Simulation summary

six-coordinate site of α-AlF3(01-12), reaction Al* + DME(g) → Al(DME)* (DME = 1,2-dimethoxyethane) at a top Al atom (originally bonded to 6 F), 1.92 nm² surface cell by ωB97M-V//r2SCAN+rVV10 (remark: not checked against measurements) -> ΔE of ligand uptake -2.77 eV
surface-fluorinated monoclinic HfO2(-111) (F coverage: 18.3 atoms/nm²), reaction Hf(NH2)2* + F* + NH3(g) → Hf(NH2)3* + HF(g) at a top Hf atom (originally bonded to 6 F; already out on the surface, 6.3 Å from its lattice site), 1.31 nm² supercell with the surface rebuilt by HSE06-D3(BJ)//r2SCAN+rVV10 (remark: not checked against measurements; the surface has many rebuilt forms, and lower ones may exist; the surface is metastable, as it has a lower form) -> ΔE of ligand uptake 0.54 eV